Calculated properties

Task: estimate the rVV10 result for Hg3CdO4 [Pm, #6] (-2% biaxial strain in the (010) plane) (remark: without LO-TO splitting).
Answer: highest Γ-point phonon frequency 547 1/cm